DFT results

crystal	symmetry	case	method	remark	formation energy E_f [eV]
orthorhombic Ba8Pt5	#38	neutral barium-site vacancy (9-fold site), Pt-rich limit, 26-atom supercell	MS1	doubtful: it includes the strain energy of another functional's geometry	0.47